## beta-Ga$_2$O$_3$, Hf at the Ga position adjacent to Li at the Ga position, charge +1, spin 1, on the Ga site with 4 O at a mean 1.84 Å and the Ga site with 6 O at a mean 2.00 Å, about C1 symmetry, nucleus: Li with 4 O at 1.82 to 1.94 Å, part of the defect, 1.94 Å from the atom with the most spin
HSE06 hybrid DFT results
principal ⁷Li hyperfine value (smallest in size): -0.71 MHz
principal ⁷Li hyperfine value (middle in size): -2.38 MHz
principal ⁷Li hyperfine value (largest in size): -6.35 MHz